DFT results

formula	space group	system	functional	work function [eV]
TaCuZn2	P4/mmm	(110) surface, 5.9 Å film	DFT-r2SCAN	4.32